Computed values

crystal; system; theory; remark; result
the gas-phase protolysis SiH(N(CH3)2)3 + CH3OH → Si(N(CH3)2)3(OCH3) + H2; -; r²SCAN-D4//ωB97X-D3(BJ); the same calculation in ωB97M-V missed its lab check on activation energies; ΔH‡ (298 K, singlet path, vs. separated reactants) 110.7 kJ/mol
amorphous indium gallium zinc oxide with an atomic ratio of In:Ga:Zn = 5:1:6; "O atom (bonded to 2 In and 2 Zn; 3.04 Å from the defect) at an O vacancy holding two H (charge +2; as one H on metal and a hydroxyl; the missing O was bonded to 4 Zn; nearest metals Zn at 1.9 Å, Zn at 1.9 Å, Zn at 2.0 Å, Zn at 2.0 Å and Ga at 3.6 Å)"; DFT-r2SCAN; "not checked against measurements; a learned potential made the glass; without the cell's charged background, about 0.2 eV higher per unit of positive charge; with the core hole its sign may differ"; "initial-state contribution to the O 1s binding energy shift from the average over O atoms in the defect-free film 0.27 eV; initial-state chemical shift of the O 1s XPS binding energy from the same atom's defect-free value 0.13 eV"